Calculated properties

Sr2Pd2Sb in C2/c, (11-2) surface | r2SCAN | surface energy 0.73 J/m²
KPt2In2 in I4/mmm, (001) surface | r2SCAN+rVV10 | surface energy 0.89 J/m²
Hg4CuAg8Ge3O16 (001) surface in P1 | r2SCAN (remark: perhaps lowered by a distortion) | surface energy 0.43 J/m²
Y15MnO32 (110) surface in Cm | r2SCAN (remark: may be polar) | surface energy 1.19 J/m²
Na2MnS2O8 (010) surface in C2/c | r2SCAN+U+rVV10 | surface energy 0.56 J/m²
Ir7La2 (0001) surface in R-3m | r2SCAN | surface energy 1.71 J/m²
VSr2Cl6 (10-4) surface in P21/c | r2SCAN | surface energy 0.34 J/m²
Zr2Pd in Fd-3m, (111) surface | r2SCAN+rVV10 | surface energy 2.00 J/m²